Calculated properties

Formula & Space group & System & Functional & Calculated Eg [eV] \\
\hline
cubic CS2 (carbon disulphide) & #205 & +1.6% biaxial strain in the (001) plane & AK13 & 3.85 \\
CsInS2 & R-3m & - & r2SCAN0 & 3.88 \\